The (243) facet of cubic TiN (Fm-3m, No. 225) (vicinal of N-terminated (111), unreconstructed, edge termination lowest in energy in PBEsol at mid chemical potentials, least-coordinated N with 3-fold coordination, N-deficient by 1 atom per period relative to bulk and terraces) was studied in r2SCAN+rVV10 on rescaled PBEsol geometries (remark: not checked against measurements), where its work function φ equals 5.11 eV. When TiN (Fm-3m) is measured, the work function is 4.5 eV.